When the Sc_Si defect in 4H-SiC (at the 2a Wyckoff position with 4 C nearest neighbours, average distance 1.88 Å) is calculated with r²SCAN, the net atomic charge of Sc from Bader analysis, defect charge state -1 is 1.74 e.
When a neutral Sc atom on Ga's site in GaN(0001) 2×2 (N adatoms, H-covered) (in-plane supercell area 1.05 nm²) is calculated with r²SCAN+rVV10, the Bader charge of the Sc atom (in the top atomic layer (a covered site)) is 1.88 e, the Bader charge of the Sc atom (in the top atomic layer (a site that bears an adatom)) is 1.94 e, the Bader charge of the Sc atom (in the third atomic layer) is 1.92 e and the Bader charge of the Sc atom (in the fifth atomic layer) is 1.90 e.
When the reaction Sc (adatom) + Al (top layer) → Sc (top layer) + Al (adatom) (incorporation of an adatom) on bare AlN(10-10) (in-plane supercell area 1.23 nm²) is calculated with r²SCAN+rVV10, the Bader charge of the Sc atom (as an adatom) is 1.18 e and the Bader charge of the Sc atom (in the top layer) is 1.84 e.
We ran r²SCAN on the Sc_Zr defect in ZrO2 [Pca2_1] and found that its net atomic charge of Sc from Bader analysis, defect charge state +1 is 2.11 e and its net atomic charge of Sc from Bader analysis, defect charge state -1 is 2.14 e.
We ran r²SCAN+rVV10 on a top Sc atom (originally bonded to 6 F) carrying 2 Cl (the surface has 2 F fewer) on ScF3(100) at its sixfold site (1.62 nm² cell) and found that its Bader charge of the Sc atom is 2.21 e, its total Bader charge of the ligands is -1.43 e, its outward atomic displacement of Sc is -0.28 angstrom, its bond length from the Sc atom to its nearest bonded surface atom is 2.02 angstrom and its number of surface bonds retained by the Sc atom is 4.